Calculated properties

bixbyite In2O3 (Ia-3), Fe on In's site, charge +2, spin 3/2, on the In site with 6 O at a mean 2.18 Å, about S6 symmetry, nucleus: In with 6 O at 2.17 to 2.23 Å, 5.07 Å from the atom with the most spin, mean of 6 alike
functional: PBEsol on HSE06 geometries
remark: the isotropic part lacks core polarization
isotropic ¹¹⁵In hyperfine coupling a: -2.16 MHz
axial ¹¹⁵In hyperfine coupling b (A∥ = a + 2b): 0.11 MHz

InGaZnO4 (P2/m), vacancy–tungsten defect pair (VGa–WIn), Ga and Zn ordered in rows, charge +2, spin 1, on the In site with 6 O at a mean 2.19 Å, about C1 symmetry, nucleus: In with 6 O at 2.11 to 2.29 Å, 4.99 Å from the atom with the most spin
functional: PBEsol on HSE06 geometries
remark: the isotropic part lacks core polarization
isotropic ¹¹⁵In hyperfine coupling a: -8.34 MHz
axial ¹¹⁵In hyperfine coupling b (A∥ = a + 2b): 0.07 MHz